DFT results

With DFT-HSE06, we obtain for the point defect Ga(Pt) in Pt₂In₃ (P3̄m1) (on 1 of 12 sublattice sites) (remark: doubtful: it includes the strain energy of another functional's geometry) a substitutional energy of 2.16 eV.
Calculations on NaLa₂TaO₆ (R3) with vdW-DF-cx yield a calculated largest gap near E_F of 4.164 eV and a calculated gap between the highest occupied and lowest unoccupied levels of 4.164 eV.